Within LDA, MgSnGe2O4 in I4mm, tetragonal (at 2 GPa) is found to have a theoretical band gap of 0.91 eV. Within PBEsol, Si6CGe5 in P3m1 (at 6 GPa) is found to have a theoretical band gap of 0.00 eV.